Calculated properties

Pb3SnSe4 (No. 166), (0001) plane strained biaxially by -2%
functional: DFT-PBEsol
volume: 27.3 Å³ per atom

W2Ru6AlGa3 (No. 107)
functional: DFT-PBEsol
volume: 13.7 Å³ per atom

Sr2AuSi (No. 38)
functional: MACE-MPA-0 (machine-learned potential)
volume: 29.6 Å³ per atom

Si3Ge3N8 (No. 166)
functional: hybrid DFT (HSE06)
volume: 9.0 Å³ per atom